DFT results

Ba2DyReO6 (space group Fm-3m, #225) was studied in r2SCAN meta-GGA, where its per-atom electron population of the occupied Ba(5p) states equals 5.9, its band center ε_5p − E_F of occupied Ba states equals -13.22 eV, its per-atom electron population of the occupied Dy(5d) states equals 1.4, its band center ε_5d − E_F of occupied Dy states equals -4.76 eV, its per-atom electron population of the occupied Re(5d) states equals 4.3 and its band center ε_5d − E_F of occupied Re states equals -5.00 eV.
Within r2SCAN meta-GGA, PtCu15Zn4 (space group P4/mmm) is found to have an imaginary part of the interband dielectric function at 0.5 eV of 108, an imaginary part of the interband dielectric function at 0.75 eV of 36, an imaginary part of the interband dielectric function at 1 eV of 16, an imaginary part of the interband dielectric function at 1.25 eV of 10, an imaginary part of the interband dielectric function at 1.5 eV of 7.9 and an imaginary part of the interband dielectric function at 2 eV of 7.2.
Ag13Al2 (space group P-1, #2) was studied in r2SCAN meta-GGA, where its cell volume per atom equals 17.0 Å^3/atom.
HfPdGa (space group P-62m, #189) was studied in r2SCAN meta-GGA, where its Drude plasma frequency equals 2.88 eV, its Fermi-surface rms average of v_F equals 4.63 ×10⁵ m/s, its ρλ equals 27.8 ×10⁻¹⁶ Ω m², its lowest plasma frequency ω_p equals 0.86 eV, its max. plasma freq. equals 4.83 eV and its ρλ product along the best axis equals 9.83 ×10⁻¹⁶ Ω m².
MnInCl3 (space group C2/m, #12) was studied in r²SCAN+U+rVV10, where its electron effective mass equals 0.99 m_e.
Within r²SCAN+rVV10, AuIrF6 (space group P-1, #2) is found to have a conduction-band mass along the layers of 4.7 m_e, a m*_DOS (electrons) of 7.9 m_e, an effective density of states for electrons at T = 300 K of 5.6e+20 per cm³, an E(next same-spin CB) − E(lowest CB) of 0.00 eV, an energy of the opposite-spin conduction band minimum above the CBM of 1.90 eV and a valence-band hole effective mass of 3.5 m_e.
c-Na3PSe4 was studied in r2SCAN meta-GGA, where its elastic modulus c11 equals 40.8 GPa, its elastic modulus c12 equals 14.6 GPa and its elastic modulus c44 equals 3.8 GPa.
Within r2SCAN meta-GGA, YNi2Ga2 (space group P4/nmm, #129) is found to have a ρλ along the worst axis of 20.2 ×10⁻¹⁶ Ω m².